When Fddd Sc2Se3(001) on Pnma YF3(010) is calculated with r2SCAN+rVV10 with HSE06 band edges, the valence offset (film less substrate) is 6.05 eV and the conduction offset (film less substrate) is -3.02 eV.
When the BeTe (110)/ZnSnAs₂ (110) interface is calculated with r2SCAN+rVV10 with dielectric-dependent hybrid r2SCAN band edges (remark: not checked against measurements), the valence offset (film less substrate) is -0.62 eV and the conduction offset (film less substrate) is 1.48 eV.
We ran r2SCAN+rVV10 with HSE06 band edges on the WSe₂ (0001)/BeTe (110) interface and found that its valence offset (film less substrate) is 0.39 eV and its conduction offset (film less substrate) is -0.58 eV.
We ran r2SCAN+rVV10 with HSE06 band edges on Fm-3m AgCl(110) on C2/m Sb2AsS2(20-1) and found that its valence offset (film less substrate) is -1.01 eV and its conduction offset (film less substrate) is 0.74 eV.
We ran r2SCAN+rVV10 with HSE06 band edges on the Sr₃Sn₂O₇ (100)/BaZnOS (010) interface and found that its valence offset (film less substrate) is -0.09 eV and its conduction offset (film less substrate) is 0.66 eV.
We ran r2SCAN+rVV10 with HSE06 band edges on F-43m BN(110) on P42/mnm GeO2(110) and found that its valence offset (film less substrate) is 2.35 eV and its conduction offset (film less substrate) is 4.39 eV.
When the Nd₂O₂S (01-11)/BaMg₂P₂ (0001) interface is calculated with r2SCAN+rVV10 with HSE06 band edges (remark: 4f levels left out), the valence offset (film less substrate) is -1.94 eV and the conduction offset (film less substrate) is 0.20 eV.
We ran r2SCAN+rVV10 with HSE06 band edges on the AgInS₂ (103)/XeF₂ (110) interface and found that its valence offset (film less substrate) is 2.29 eV and its conduction offset (film less substrate) is -0.13 eV.
We ran r2SCAN+rVV10 with HSE06 band edges on the PbS (100)/MgAl₂O₄ (100) interface and found that its valence offset (film less substrate) is 4.26 eV.
We ran r2SCAN+rVV10 with HSE06 band edges on the PtP₂ (100)/t-ZrO₂ (001) interface and found that its valence offset (film less substrate) is 3.66 eV and its conduction offset (film less substrate) is -0.28 eV.
When the InGaSb₂ (001) [zincblende (100)]/AgInTe₂ (001) interface, coincidence cell 4 is calculated with HSE06 hybrid DFT (remark: not checked against measurements), the valence offset (film less substrate) is 0.22 eV and the conduction offset (film less substrate) is -0.47 eV.
When the SrBi₂Ta₂O₉ (100)/Bi₂GeO₅ (100) interface is calculated with r2SCAN+rVV10 with HSE06 band edges, the valence offset (film less substrate) is -0.08 eV.
When the InGaP₂ (100) [zincblende (110)]/AlInAs₂ (112) [zincblende (110)] interface, coincidence cell 3 is calculated with HSE06 hybrid DFT (remark: not checked against measurements), the valence offset (film less substrate) is -0.26 eV and the conduction offset (film less substrate) is 0.13 eV.
When the PbTe (100)/Y₂SiO₅ (10-1) interface is calculated with r2SCAN+rVV10 with HSE06 band edges, the valence offset (film less substrate) is 3.51 eV.
When the BaO (100)/BaCu₂O₂ (001) interface is calculated with r2SCAN+rVV10 with HSE06 band edges, the valence offset (film less substrate) is -1.01 eV and the conduction offset (film less substrate) is -0.37 eV.
When I-42d AgInTe2(001) on I4/mmm CaO2(001) is calculated with r2SCAN+rVV10 with HSE06 band edges, the valence offset (film less substrate) is 1.94 eV and the conduction offset (film less substrate) is -2.37 eV.